Computed values

r²SCAN+rVV10 predicts that the band of the O-H stretch of weakly hydrogen-bonded OH bonded to Si (the higher in wavenumber of 2 such; 2 modes per cell) at the reacting site before the step O-H* + Hf(NEt2)4 → O-Hf(NEt2)3* + HNEt2 on hydroxylated α-cristobalite SiO₂(101) (single silanols, 4.9 OH/nm²) (1.6 nm² surface cell) (remark: such values missed their lab check in r2SCAN+rVV10) has a harmonic band position averaged over modes with intensities as weights of 3773 cm^-1 and a harmonic frequency of the deuterated isotopologue (D replacing H) of 2747 cm^-1.